Calculated properties

Task: estimate the Stillinger-Weber (force field) result for Hg4S3Se (Pmm2, No. 25).
Answer: Debye temperature derived from elastic moduli 192.3 K